Simulation summary

Al in place of Ti in the a-HfO2 stack between TiN(001) electrodes, topmost electrode plane facing the oxide at interface 1, 5 N + 1 O ligands, Ns = 8.6×10¹³ cm⁻² | LAK (remark: one site in one model; only its sign was checked against measurements) | change in n-type Schottky barrier height, ΔSBH_n (positive with rising EWF) -0.03 eV